[SevenNet-0 (machine-learned potential)] Ta6CN2 (P-31m): C44 = 82.70 GPa, Hill-averaged Poisson ratio = 0.368, v_L (polycrystal) = 5.017 km s⁻¹, transverse elastic wave velocity in the polycrystal = 2.295 km s⁻¹, elastic-constant Debye temperature T_D = 321.4 K
[PBEsol] SrMgTaPt2 (I-4m2, no. 119): electron-phonon resistivity at 300 K = 142.7 μΩ cm
[PET-OMat-S+D3(BJ) (machine-learned potential)] Al3BN2P2 (P-4m2), +2.4% biaxial strain in the (001) plane (remark: without LO-TO splitting): ω_max(Γ) = 699 cm^-1
[PET-MAD-S 1.6 (machine-learned potential)] Mg3Te2Cl2 (I213): v_L (polycrystal) = 3.649 km s⁻¹, transverse elastic wave velocity in the polycrystal = 1.718 km s⁻¹, elastic-constant Debye temperature T_D = 196.6 K